Simulation summary

* amorphous Ga-Zn oxide (Ga:Zn = 1:1), O atom (neighbours Ga at 1.81 Å (which has 4 O), Ga at 1.82 Å (4 O), Zn at 2.03 Å (5 O)), defect-free, quenched sample 5, 1 eV broadening, energy scale calibrated to ZnO's measured peak: LAK with a full core hole on r2SCAN geometries (remark: not checked against measurements; a learned potential made the glass) maximum cross section σ$_{max}$ of the sole O K-edge absorption peak 1.08 Mb